{"formula": "polar orthorhombic (Pca21) ZrO2 with Ga on 12.5% of the cation sites and compensating vacancies on 3.12% of the O sites", "case": "(001) film at 0% biaxial strain, one quasi-random Zr28Ga4O62 cell", "xc": "HSE06 on r2SCAN+rVV10 geometries", "remark": "not checked against measurements; the polar phase is strongly distorted", "calculated electronic band gap (counting any defect levels) [eV]": 5.40}
{"formula": "dehydrated amorphous SiO₂ with 1.4 free OH groups per nm² and strained, exposed Si atoms", "case": "reaction O-H* + SiHCl3 → O-SiHCl2* + HCl, supercell area 1.45 nm², p_gas = 10 Pa", "xc": "transition-state theory on ωB97M-V//r2SCAN+rVV10", "remark": "r2SCAN+rVV10 missed its lab check on sticking probabilities; a higher saddle may lie on the way; one patch of a glass that a learned potential made; the slab has a lower form; with estimated vibrations", "base-10 logarithm of the per-site net rate in s⁻¹ at 150 °C, assuming no competing reactions": -5.3, "base-10 logarithm of the per-site net rate in s⁻¹ at 250 °C, assuming no competing reactions": -4.4, "base-10 logarithm of the per-site net rate in s⁻¹ at 350 °C, assuming no competing reactions": -3.7, "base-10 logarithm of the per-site net rate in s⁻¹ at 450 °C, assuming no competing reactions": -3.3}
{"formula": "amorphous InGaZnO4 of low density (5.24 g/cm³)", "case": "H atom (of a hydroxyl; nearest O at 0.975 and 2.36 Å; its O has Zn at 2.20 Å (which has 4 O), In at 2.21 Å (5 O), In at 2.26 Å (5 O)) at interstitial H (charge +1; as a hydroxyl; nearest metals Zn at 2.6 Å, In at 2.6 Å, In at 2.7 Å, Zn at 2.9 Å and Zn at 3.1 Å)", "xc": "LAK on r2SCAN geometries", "remark": "such values missed their lab check, which had only other elements; a learned potential made the glass", "C_Q(²H) [MHz]": 0.274, "quadrupolar asymmetry parameter ηQ": 0.04}
{"formula": "H/Si(001)-(2×1) with ε∥ = +3.0%", "case": "reaction H* + H* → H2(g) (recombinative desorption) at the two atoms of one dimer (Si-H and Si-H), 2.51 nm² slab cell", "xc": "rev-vdW-DF2//r2SCAN+rVV10", "remark": "not checked against measurements", "energy change of reaction, final state = separated products [eV]": 1.94, "ΔEr to the adsorbed product state, prior to desorption [eV]": 1.89, "energy cost of desorbing the gaseous product from the surface [eV]": 0.05}
{"formula": "breaking of the Ge-Si bond in a cluster model of SiGe, Ge(SiH₃)(OH)₂-SiH₃, on reaction with OH⁻ in the aqueous phase", "case": "associative pathway, 3 additional explicit waters, etchant concentration 1 mol/L", "xc": "r2SCAN-D4/SMD//B3LYP-D4", "remark": "this method missed its lab check; the change with temperature is unreliable; ωB97M-V's barriers for Ge and SiGe are far above those from measured etch rates", "log10 of the Eyring rate constant per bond (s⁻¹) at 80 °C and 1 M etchant": 0.7}
{"formula": "breakup of free Ir(CO)₂⁺ into the CO⁺ fragment ion and its neutral partner Ir(CO)", "xc": "ωB97M-V//ωB97X-D3(BJ)", "remark": "not checked against measurements; a ground state's spin is unsure; the ion may have a lower form", "dissociation energy D_0 [eV]": 7.70}
{"formula": "gas-phase reaction SnMe → Sn + Me", "xc": "a collision-limit estimate on ωB97M(2)//PBE0-D3(BJ)", "remark": "not checked against measurements; spin-orbit coupling is treated only roughly", "maximum possible log10 k∞ at 200 °C, k∞ in s⁻¹": -8.0, "maximum possible log10 k∞ at 300 °C, k∞ in s⁻¹": -3.9, "maximum possible log10 k∞ at 400 °C, k∞ in s⁻¹": -1.1}
{"formula": "diamond-cubic Ge", "sg": "Fd-3m", "case": "Pd on Ge's site, neutral, 1e20 defects/cm³", "xc": "PBEsol (partly with r2SCAN force constants) + T-matrix and Boltzmann transport", "remark": "the same calculation in r2SCAN missed its lab check; the change in the bonds probably reaches beyond the atoms calculated; rough, as its electronic state depends on the k-points; the host's gap nearly or wholly closes in this functional; rough, as an atom is too loosely held to be harmonic; the force constants are rough", "mean phonon scattering rate at 0.5 THz due solely to defect-induced IFC changes [ns⁻¹]": 91, "mean phonon scattering rate at 1 THz due solely to defect-induced IFC changes [ns⁻¹]": 61, "mean phonon scattering rate at 1.5 THz due solely to defect-induced IFC changes [ns⁻¹]": 27, "mean phonon scattering rate at 2 THz due solely to defect-induced IFC changes [ns⁻¹]": 62, "mean phonon scattering rate at 3 THz due solely to defect-induced IFC changes [ns⁻¹]": 76, "mean phonon scattering rate at 4 THz due solely to defect-induced IFC changes [ns⁻¹]": 11}
{"formula": "gaseous SiHF2Cl", "case": "name: chlorodifluorosilane", "xc": "ωB97M-V//ωB97X-D3(BJ)", "IP_vert [eV]": 12.75, "adiabatic ionization potential [eV]": 12.15}
{"formula": "gaseous NiCl2(NH2Me)", "xc": "PBE0-D3(BJ)", "interatomic distance between the central nickel atom and the chlorine atom of the ligand [Å]": 2.126, "interatomic distance between the central nickel atom and the nitrogen atom of the ligand [Å]": 2.018, "central Ni atomic charge from intrinsic atomic orbitals [e]": 1.14, "QTAIM charge on the central Ni [e]": 1.08}
{"formula": "amorphous indium zinc oxide with an atomic In:Zn ratio of 5:1", "case": "O atom (neighbours In at 2.11 Å (which has 5 O), In at 2.13 Å (6 O), In at 2.30 Å (5 O), In at 2.38 Å (6 O); 1.7 Å from the defect) at an O vacancy (charge +2; the missing O was bonded to 3 In; nearest metals In at 2.0 Å, In at 2.3 Å, In at 2.7 Å, In at 3.2 Å and In at 3.3 Å)", "xc": "LAK ΔSCF on r2SCAN geometries", "remark": "not checked against measurements; a learned potential made the glass; without the cell's charged background, about 0.2 eV higher per unit of positive charge", "O 1s binding energy relative to the average for oxygen in the defect-free film [eV]": 0.65}
{"formula": "amorphous indium gallium zinc oxide with an atomic ratio of In:Ga:Zn = 4:1:1", "case": "O atom (bonded to 1 In, 2 Ga and 1 Zn at 1.90 to 2.17 Å), quenched sample no. 4, free of defects", "xc": "r2SCAN with semicore states", "remark": "such values missed their lab check; a learned potential made the glass", "¹⁷O quadrupole coupling C_Q (eQV_zz/h) [MHz]": 3.13}
{"formula": "the aqueous cleavage of the Si-H bond of Si(AsH2)(SiH3)(OH)-H (a cluster model of silicon with arsenic) by OH⁻", "case": "3 further explicit waters, etchant at 1 mol/L, associative path", "xc": "r2SCAN-D4/SMD//B3LYP-D4", "remark": "this method missed its lab check; the change with temperature is unreliable", "log10 of the Eyring rate constant per bond (s⁻¹) at 80 °C and 1 M etchant": 4.3}
{"formula": "InP", "case": "Ruᵢ center", "xc": "r2SCAN+rVV10 with HSE06 band edges", "remark": "a lower state may be missing", "lowest stable defect charge state [e]": 0.00}
{"formula": "amorphous Ta2O5 with 4.7 OH per nm²", "case": "reaction MoCl5 → MoCl4* + Cl* at a full inhibitor layer of (dimethylamino)trimethylsilane (bound by SiMe3(NMe2) + H* → SiC3H9* + C2H7N; 3.9 per nm²), less one molecule per cell,, 1.27 nm² cell", "xc": "optB88-vdW//r2SCAN+rVV10", "remark": "not checked against measurements; a higher saddle may lie on the way; an unconfirmed saddle; one patch of a glass that a learned potential made; the slab has a lower form", "transition-state energy relative to the separated reactants [eV]": 0.04, "transition-state energy relative to the adsorbed state [eV]": 0.72}
{"formula": "isolated neutral Ba–Re atom pair", "case": "head-on approach along the lowest potential curve found, at the stated c.m. energy", "xc": "scalar-relativistic CCSD(T)", "remark": "not checked against measurements; lacks spin-orbit coupling, which matters here", "apsis of the collision at 1 eV [Å]": 2.119, "apsis of the collision at 3 eV [Å]": 1.978, "apsis of the collision at 10 eV [Å]": 1.763, "apsis of the collision at 30 eV [Å]": 1.538, "apsis of the collision at 100 eV [Å]": 1.268}
{"formula": "B at the Σ5 (210)[001] symmetric tilt grain boundary in bcc Mo", "case": "sitting substitutionally on Mo positions, solute excess counted as 1.13 solute atoms per nm²", "xc": "PBEsol + Landauer transport", "remark": "the same calculation in r2SCAN missed its lab check on pure metals' clean boundaries; the solute changed the boundary's structure; may not be converged", "added area-specific resistance vs. the undoped boundary [fΩ m²]": -0.090, "specific resistance [fΩ m²]": 0.817, "mean reflection coefficient for electrons [%]": 50.6, "Landauer G/A [×10¹⁵ S/m²]": 0.6190}
{"formula": "hydrogen-terminated Si₀.₅Ge₀.₅ (100) in the 2×1 reconstruction with singly capped dimer atoms", "case": "recoil ejection of SiH from the surface, entire SiH fragment knocked perpendicularly away from the surface, initially held by 3 Si–Ge bonds with its Si atom 1.47 Å lower than the highest atom, lateral cell area 1.22 nm², 0 K", "xc": "r2SCAN+rVV10 on r2SCAN geometries", "remark": "not checked against measurements", "unrelaxed binding energy of SiH (cost of removal as a neutral unit, all atoms fixed) [eV]": 6.67}
{"formula": "hydroxylated α-Al₂O₃(0001) (15.3 bridging OH per nm²) with adsorbed Ni(PF₃)₄", "case": "molecular adsorbate, areal density 0.73 nm⁻²", "xc": "ωB97M-V//r2SCAN+rVV10", "remark": "not checked against measurements", "adsorption energy, defined as E(adsorbate/surface) − E(surface) − E(free adsorbate) [eV]": -0.76}
{"formula": "gas-phase dissociative ionization e⁻ + BaMe → Ba + CH3⁺ + 2 e⁻", "xc": "CCSD(T)//ωB97X-D3(BJ)", "remark": "not checked against measurements", "thermochemical onset at 0 K [eV]": 11.50}
{"formula": "tetragonal WSi₂", "sg": "I4/mmm", "case": "randomly distributed substitutional P on Si sites, concentration 18% on the silicon sublattice, 12.2 per 100 sites overall", "xc": "DFT (PBEsol)", "typical dNN(P–P) [Å]": 2.69, "typical nearest-neighbor distance from P to W [Å]": 2.56, "typical nearest-neighbor distance from P to Si [Å]": 2.61, "typical dNN(W–W) [Å]": 3.16, "typical nearest-neighbor distance from W to Si [Å]": 2.59, "typical dNN(Si–Si) [Å]": 2.59}
{"formula": "WF₆ on an otherwise clean W(110) surface", "case": "molecular adsorbate, areal density 0.88 nm⁻²", "xc": "RPA@PBEsol//r2SCAN+rVV10", "remark": "not checked against measurements; the RPA's k-mesh may be too coarse; at best metastable, as a reacted form is lower in r2SCAN+rVV10", "adsorption energy, defined as E(adsorbate/surface) − E(surface) − E(free adsorbate) [eV]": -1.66}
{"formula": "a-Si₂N₂O with NH₂, OH and NH surface densities of 1.7, 3.4 and 3.4 nm⁻²", "case": "band of the O-H stretch of OH bonded to Si (the higher in wavenumber of 2 such; one mode per cell), lateral cell size 1.2 nm²", "xc": "r2SCAN+rVV10", "remark": "one small patch, and a learned potential made the glass", "average length of the stretching bonds [Å]": 0.963, "Cartesian IFC between the bonded atoms in the bond direction [eV/Å²]": 49.6}
{"formula": "magnesium-doped wurtzite ZnO (66.7% of cation sites)", "case": "film orientation (0001), -1% biaxial strain, Mg₃₂Zn₁₆O₄₈ simulation cell, one quasi-random structure", "xc": "r2SCAN meta-GGA", "remark": "the same calculation in r2SCAN+rVV10 missed its lab check", "ion-clamped dielectric constant perpendicular to c": 3.15, "ε∞,∥": 3.23}